Calculated properties

Task: estimate the RPBE result for a freestanding sheet of Cr3Te4.
Answer: net spin moment 1.43 μB per atom

Task: estimate the PBE+U result for Li2FeZrF8 (space group I-4).
Answer: net spin moment 0.33 μB per atom